{"compound": "3-layer H-phase MoTe2 with the stacking sequence AbA-CaC-AbA", "system": "anion positions in capital letters, lowest atomic plane first", "method": "rev-vdW-DF2", "remark": "not checked against measurements", "VBM energy with the top-side vacuum level set to zero [eV]": -5.049, "CBM vs. vacuum (top surface) [eV]": -4.146}
{"compound": "5-layer stack of WS2 in AbA BaB CbC BcB CbC stacking", "system": "anion positions in capital letters, lowest atomic plane first", "method": "optB86b-vdW", "remark": "not checked against measurements", "VBM energy with the top-side vacuum level set to zero [eV]": -5.314, "CBM vs. vacuum (top surface) [eV]": -4.227}
{"compound": "5-layer stack of MoS2 in AbA BcB CaC AcA CaC stacking", "system": "anion positions in capital letters, lowest atomic plane first", "method": "rev-vdW-DF2", "remark": "not checked against measurements", "VBM energy with the top-side vacuum level set to zero [eV]": -5.557, "CBM vs. vacuum (top surface) [eV]": -4.621}
{"compound": "AcBbA BcCaB structure of bilayer α-In2Se3 with octahedral sides out and tetrahedral sides in", "system": "+1% equibiaxial strain, bottom-up stacking notation, uppercase anions", "method": "HSE06 on r2SCAN+rVV10 geometries", "remark": "not checked against measurements; a layer's own planes slip at some shifts, so it may keep its form only by symmetry", "vacuum-aligned VBM (top-side vacuum, at fractional distance 0.30 from Γ to M) [eV]": -7.006, "layer-projected weight of the valence band maximum (VBM) on layer 1 from the bottom [%]": 88, "layer-projected weight of the valence band maximum (VBM) on layer 2 from the bottom [%]": 12, "conduction band minimum at Γ relative to the top vacuum level [eV]": -5.762, "CBM weight on layer 1 from the bottom [%]": 48, "CBM weight on layer 2 from the bottom [%]": 52}